SnHfO4 (space group Cmmm, no. 65), pressurized to 6 GPa / r2SCAN / maximum first-shell Sn–neighbour separation r_max: 2.064 Å / ΔV/V: -2.559 %